{"compound": "alpha-cristobalite SiO2 (101) surface, single silanol coverage 4.9 /nm²", "system": "reaction O-H* + Mn(EtCp)2 → O-Mn(EtCp)* + EtCpH (first ligand exchange), 1.63 nm² cell", "method": "HSE06-D3(BJ)//r²SCAN+rVV10", "remark": "not checked against measurements", "energy of desorption of the gaseous product [eV]": 1.09}